DFT results

| compound | case | functional | remark | shortest F–C interatomic distance [Å] | F–C stretching force constant for the nearest C atom [eV/Å²] | d(F–C) for the 2nd–4th nearest C atoms [Å] | F–C stretching force constant for the 2nd to 4th nearest C atoms [eV/Å²] |
|---|---|---|---|---|---|---|---|
| cubic diamond (carbon) | F(C), -1 charge state with 2 unpaired e⁻ | DFT (PBEsol) | from a small supercell, whose images affect the defect strongly | 1.35 | 24.1 | 2.00 | 8.1 |